DFT results

low-cristobalite SiO$_2$(101) carrying 4.9 single (Q³) SiOH groups per 100 Å², reaction O-InMe2* + MeNH2 → O-InMe(NHMe)* + CH4 (co-reactant's ligand exchange; following O-H* + InMe3 → O-InMe2* + CH4; the grafted In is bonded to one O and one OH of the surface), 1.63 nm² supercell / transition-state theory on HSE06-D3(BJ)//r2SCAN+rVV10 with a ωB97M-V cluster correction (remark: r2SCAN+rVV10 missed its lab check on barriers) / log10 surface reaction rate constant (s⁻¹, from the adsorbed state, 100 °C): -4.1 / log10 surface reaction rate constant (s⁻¹, from the adsorbed state, 200 °C): -0.6 / log10 surface reaction rate constant (s⁻¹, from the adsorbed state, 300 °C): 1.7 / log10 surface reaction rate constant (s⁻¹, from the adsorbed state, 400 °C): 3.3
hydroxyl-terminated α-Al$_2$O$_3$(0001), 15.3 bridging OH per nm², reaction O-AlH2(NEtMe2)* + H2O → O-AlH(OH)(NEtMe2)* + H2 (co-reactant's ligand exchange; following O-H* + AlH3(NEtMe2) → O-AlH2(NEtMe2)* + H2; the grafted Al is bonded to one O and one OH of the surface), 1.37 nm² surface cell / transition-state theory on rev-vdW-DF2//r2SCAN+rVV10 (remark: r2SCAN+rVV10 missed its lab check on barriers; other bonds change too) / log10 k$_{ads}$→TS (k in s⁻¹) at 400 °C: 10.0
β-Si$_3$N$_4$(0001) terminated with 6.0 NH$_2$/nm² and 6.0 NH/nm², etch step (*N)2SiF2 + HF(g) + HF(g) → (*N)SiF3 + *NH + HF(g) (HF breaking the Si-N back bond, with a second HF as the proton's relay; once the site has reacted with 1 HF; the site also has a dative bond to *NH2), 1.50 nm² surface cell / transition-state theory on HSE06-D3(BJ)//r2SCAN+rVV10 (remark: r2SCAN+rVV10 missed its lab check on barriers; a barrierless path may exist; a higher saddle may lie on the way; a lower path may exist; the saddle covers only a later part of the step) / log10 k$_{ads}$→TS (s⁻¹) at 25 °C, adsorbed state as reactant: -9.4 / log10 k$_{ads}$→TS (s⁻¹) at 250 °C, adsorbed state as reactant: 0.0 / log10 k$_{ads}$→TS (s⁻¹) at 600 °C, adsorbed state as reactant: 5.1
otherwise clean Si(001)-2×1, with one Ge atom just under the site, reaction SiH3* → SiH2* + H* (decomposition of an adsorbed fragment; the group's H moves to a surface Si atom that is three or more bonds from its site) at the two atoms of one dimer (Si-SiH3 and Si-H), 2.36 nm² cell / transition-state theory on rev-vdW-DF2//r2SCAN+rVV10 (remark: r2SCAN+rVV10 missed its lab check on barriers; a bare dimer is flat rather than buckled in some state; a spin crossing wasn't calculated; a structure isn't fully relaxed) / log₁₀ of the first-order rate constant for barrier crossing at 400 °C, in s⁻¹: 5.3 / log₁₀ of the first-order rate constant for barrier crossing at 600 °C, in s⁻¹: 7.0 / log₁₀ of the first-order rate constant for barrier crossing at 800 °C, in s⁻¹: 8.0 / log₁₀ of the first-order rate constant for barrier crossing at 1000 °C, in s⁻¹: 8.8
otherwise H-terminated Ge(001)-(2×1), reaction CH3* + H* → CH4(g) (recombinative desorption) at facing atoms of two dimer rows (Ge-CH3 and Ge-H), 2.56 nm² surface cell / transition-state theory on r2SCAN+rVV10 (remark: this method missed its lab check on barriers) / log₁₀ of the first-order rate constant for barrier crossing at 300 °C, in s⁻¹: -6.4 / log₁₀ of the first-order rate constant for barrier crossing at 400 °C, in s⁻¹: -3.5 / log₁₀ of the first-order rate constant for barrier crossing at 500 °C, in s⁻¹: -1.3
otherwise clean Si(001)-2×1, strained by +3.0% in its plane, reaction SiH2Cl* → SiH2* + Cl* (decomposition of an adsorbed fragment; the group's Cl moves to a surface Si atom that is three or more bonds from its site, and its Si atom bonds to a surface Si atom that is two bonds from its site) at the two atoms of one dimer (Si-SiH2Cl and Si-Cl), 2.51 nm² cell / transition-state theory on HSE06-D3(BJ)//r2SCAN+rVV10 (remark: r2SCAN+rVV10 missed its lab check on barriers; a bare dimer is flat rather than buckled in some state; on this stretched face a flat dimer may be lower; the path was followed in a higher electronic state; the reference surface relaxed to a lower form) / log₁₀ of the first-order rate constant for barrier crossing at 400 °C, in s⁻¹: 6.0 / log₁₀ of the first-order rate constant for barrier crossing at 600 °C, in s⁻¹: 7.4 / log₁₀ of the first-order rate constant for barrier crossing at 800 °C, in s⁻¹: 8.3 / log₁₀ of the first-order rate constant for barrier crossing at 1000 °C, in s⁻¹: 8.9
a-HfO$_2$ with 6.7 OH/nm², reaction O-Hf(C5H5)(NMe2)2* + H2O → O-Hf(C5H5)(NMe2)(OH)* + HNMe2 (co-reactant's ligand exchange; following O-H* + HfCp(NMe2)3 → O-Hf(C5H5)(NMe2)2* + HNMe2; the grafted Hf is bonded to one O and one OH of the surface), 1.19 nm² surface cell / transition-state theory on HSE06-D3(BJ)//r2SCAN+rVV10 (remark: r2SCAN+rVV10 missed its lab check on barriers; a higher saddle may lie on the way; one patch of a glass that a learned potential made; the barrier may be largely the molecule's release from another site) / log10 k$_{ads}$→TS (k in s⁻¹) at 300 °C: 6.1 / log10 k$_{ads}$→TS (k in s⁻¹) at 400 °C: 7.0
clean cation-polar (A) InP(111)-2×2 surface, reaction Ga(C2H5)3(g) → Ga(C2H5)2* + C2H5* (dissociative adsorption; Ga(C2H5)2 goes to the P atom and C2H5 to the In atom) at two bonded surface atoms (bare In and bare P), 1.80 nm² surface cell / transition-state theory on HSE06-D3(BJ)//r2SCAN+rVV10 (remark: r2SCAN+rVV10 missed its lab check on barriers) / log10 k$_{ads}$→TS (k in s⁻¹) at 400 °C: 11.0 / log10 k$_{ads}$→TS (k in s⁻¹) at 550 °C: 11.2 / log10 k$_{ads}$→TS (k in s⁻¹) at 700 °C: 11.3
otherwise clean AlN(11-20), reaction H2O(g) + H* → OH* + H2(g) (exchange with a surface group; the molecule's H atom bonds to the surface group's H atom, and the rest of the molecule stays on the surface) at a surface Al atom, 1.07 nm² cell / transition-state theory on RPBE//r2SCAN+rVV10 (remark: not checked against measurements; a lower path may exist; the saddle may be that of another motion) / log10 surface reaction rate constant (s⁻¹, from the adsorbed state, 1100 °C): 12.0